Simulation summary

## rearranged form of fluorinated wurtzite ZnO(10-10), with F, recoil ejection of Zn from the surface, out-of-plane outward kick to Zn, surface bonds 4 Zn-F and 1 Zn-O, 1.34 Å below the highest atom, 1.34 nm² cell, T 0 K
r2SCAN results
mean Zn–F anchoring bond length, pre-kick: 2.04 angstrom
pre-kick Zn-O surface-attachment bond length: 1.98 angstrom
net atomic charge from Bader analysis of the Zn atom about to be kicked: 1.44 e
mean partial charge from Bader analysis on the fluorine attached to it before momentum transfer: -0.76 e
mean partial charge from Bader analysis on the oxygen attached to it before momentum transfer: -1.24 e